DFT results

According to rev-vdW-DF2, an ordered monolayer of the phosphonic acid C4H11O3P (R-PO(OH)2 → RPO3H* + ½ H2, R = butyl) on bare tetragonal W2N(001), of the β-Mo2N type (3.64 molecules per nm², 2 per cell) (remark: this kind of calculation missed its lab check; such changes were mostly too negative) has a change in work function after coating (Δφ) of -2.04 eV.
According to r²SCAN+rVV10 on rev-vdW-DF2 geometries, an ordered monolayer of the amine C10H6F17N (R-NH2 → RNH2*, R = 1H,1H,2H,2H-perfluorodecyl) on clean NiAl(110) (3.46 molecules per nm², 2 per cell) (remark: this kind of calculation missed its lab check; such changes were mostly too negative) has a change in work function after coating (Δφ) of -1.58 eV.
At the optB88-vdW on rev-vdW-DF2 geometries level, an ordered monolayer of the thiol C12H26S (R-SH → RS* + H*, R = dodecyl, H* on a surface anion) on bare tetragonal SrTiO3(001), TiO2-ended (4.95 molecules per nm², 3 per cell) (remark: this kind of calculation missed its lab check; such changes were mostly too negative; protons moved, so the layer isn't quite the equation's product) shows a work function change upon coating (vacuum level shift, no band bending) of -0.37 eV.
According to BEEF-vdW on rev-vdW-DF2 geometries, an ordered monolayer of the alkyne C14H26 (Ge-H* + R-C≡CH → Ge-CH=CHR*, R = dodecyl) on Ge(111), with one H on each top Ge atom (3.61 molecules per nm², 1 per cell) (remark: this kind of calculation missed its lab check; such changes were mostly too negative) has a work function change upon coating (vacuum level shift, no band bending) of -0.87 eV.